Calculated properties

Ta2RhAu3 [Pm, No. 6] by r2SCAN+D3(BJ)-ATM => average volume per atom 16.5 Å^3/atom
Fr2CuAgS3O [Cm, No. 8] by hybrid DFT (HSE06) => mean O–neighbor distance (2 nearest neighbors) 1.960 Å, mean S–neighbor distance (2 nearest neighbors) 2.264 Å
delafossite YCuO2 [R-3m] by DFT-PBEsol => average volume per atom 15.1 Å^3/atom
RbK4CuO2Te [P4/mmm, No. 123] by DFT-PBEsol => average volume per atom 28.9 Å^3/atom
SrMgMnPt2 [I-4m2, No. 119] by hybrid DFT (HSE06) (remark: not the ground state) => average volume per atom 21.4 Å^3/atom
MgRuTe [F-43m, No. 216] by hybrid DFT (HSE06) (remark: doubtful: it includes the strain energy of another functional's geometry) => formation energy per atom -0.17 eV per atom
3R-ScCuO2, -3.6% axial strain in the [0001] direction by DFT (r2SCAN) => wavenumber of the lowest-lying optical phonon at the Brillouin zone centre (negative if imaginary) 129.7 cm-1, orientation-averaged phonon thermal conductivity at 300 K 16.68 W/m-K, phonon thermal conductivity perpendicular to the c-axis at 300 K 17.74 W/m-K, κ_ph ∥ c at 300 K 14.57 W/m-K, average lattice thermal conductivity of the isotopically pure crystal at 300 K 16.88 W/m-K
Sb3AlNAs3 [Cm] by hybrid DFT (HSE06) (remark: doubtful: it relaxed to a cell whose proportions differ from the given one's by over 8%) => formation energy per atom 0.13 eV per atom
IrN2 [P2_1/c, No. 14], +1.5% axial strain in the [100] direction by hybrid DFT (HSE06) => computed minimum direct band gap 1.825 eV, strain-induced change in total energy 4.920 meV per atom, uniaxial stress (+ tensile, − compressive) 11.59 GPa
LaAuMn2 [R3m, No. 160] by hybrid DFT (HSE06) (remark: not the ground state; without LO-TO splitting) => highest optical phonon frequency at Γ 197 cm-1
Cs2CaTeS [Ima2] by DFT (LDA) => effective mass of electrons 0.31 mₑ
CsTbS2 [P6_3/mmc, No. 194] by DFT (LDA) => net magnetization 1.53 μ_B/atom
Ca2RuIrGaSi [Pmm2, No. 25], strained +6.75% in shear between [010] and [100] by DFT (r2SCAN) => mean nearest-neighbour (NN) spacing 2.619 Å, shortest Ca–X distance (X in the first shell) 2.989 Å, d_max from Ca to its first coordination shell 3.534 Å
Cd3HgZn2Te6 [Cm, No. 8], +3% biaxial strain parallel to (100), zero out-of-plane strain by HISS => computed bandgap 1.46 eV
Nb2TaMo3 [P2/m, No. 10] by LAK => computed bandgap 0.00 eV
CuTa2Sb3 [P-4m2, No. 115] by hybrid DFT (HSE06) => formation energy per atom -0.14 eV per atom